Task: estimate the HSE06-D3(BJ)//r2SCAN+rVV10 result for the etch step Cl2(g) → Cl (on a further H) + Cl (on the site's own Si and its neighbour Si), with the surface's Si-Si (the named bond) and Si-H parted, which frees HCl (the first reaction of Cl2 near the Si-Si chain bond of (*Si)(*SiH)SiCl2; once the site has reacted with 1 HCl) on Si(110) with a monolayer of H (one on each outermost Si atom) (1.25 nm² surface cell) (remark: its k-points omit Γ, so the gap may be too wide).
Answer: calculated Eg of the thin slab before reaction, surface states included 2.47 eV, vacuum-aligned HOMO level of the starting slab -5.81 eV, lowest unoccupied level of the slab relative to the vacuum level before reaction -3.34 eV, calculated thin-slab bandgap (transition state, surface states included) 1.62 eV and calculated E_gap (thin slab, incl. surface states, products adsorbed) 2.04 eV